Computed values

When a nitrogen–zinc defect pair (NSi–ZnSi) in Si (charge 0, spin 1/2, about Cs symmetry, nucleus: Si with 4 Si at 2.35 to 2.36 Å, 3.84 Å from the atom with the most spin, mean of 2 alike) is calculated with DD-PBE0 on HSE06 geometries, the spin density integrated over the atom's Voronoi cell is 0.016 electrons.